First-principles data

## surface step (CH₃)₃CNH₂* + O* → (CH₃)₃CNH* + OH* on the (110) face of molybdenum
r2SCAN+rVV10//rev-vdW-DF2 results
remark: the same calculation in rev-vdW-DF2 missed its lab check; a lower minimum lies just before the saddle
activation barrier from the separately adsorbed reactants: 0.93 eV

## Langmuir–Hinshelwood step Zn(C₂H₅)* + RuF₅* → Zn(C₂H₅)F* + RuF₄* on Ru(0001)
optB88-vdW//rev-vdW-DF2 results
remark: the same calculation in rev-vdW-DF2 missed its lab check; further bonds break past the saddle
activation barrier from the separately adsorbed reactants: 0.04 eV